First-principles data

Compound	Symmetry	Method	Band centre from the Fermi level (filled shells, C 2p) [eV]
hafnium lead carbide (Hf2PbC)	P6_3/mmc	r²SCAN	-4.10